First-principles data

r²SCAN+rVV10 predicts that a freestanding HfO2 membrane with (100) faces and 6 cation layers, derived from the antipolar orthorhombic Pbca polymorph (Miller indices refer to a 10.0 × 5.2 × 5.0 Å cell, 1×2 supercell, clean surfaces) (remark: not checked against measurements) has a mean bond length in cation plane 1 from each surface, averaged over both sides of 2.050 Å, a mean bond length in cation plane 2 from each surface, averaged over both sides of 2.128 Å and a mean bond length in cation plane 3 from each surface, averaged over both sides of 2.133 Å.

r²SCAN+rVV10 predicts that a freestanding (010)-oriented monoclinic ZrO2 (P21/c) thin film with a thickness of 6 cation layers (+3% in-plane biaxial strain, unpassivated) (remark: not checked against measurements) has a mean bond length in cation plane 1 from each surface, averaged over both sides of 2.120 Å, a mean bond length in cation plane 2 from each surface, averaged over both sides of 2.165 Å and a mean bond length in cation plane 3 from each surface, averaged over both sides of 2.154 Å.